formula; space group; case; theory; remark; result
Ga₃YTe₆; P3̄1c; (112̄0) face; r2SCAN+rVV10; -; surface energy per unit area 0.3 J/m²
Zr7RhInSn; P4/mmm; neutral In vacancy; PBEsol; -; change in net spin moment caused by a single vacancy 0.00 Bohr magnetons
Mg₅N₃; Cmcm; -; r2SCAN+rVV10; the magnetic order is undecided; magnetization M 0.1 μB/atom
TaIr7; P4/mmm; (112) surface; r2SCAN; -; surface energy per unit area 2.5 J/m²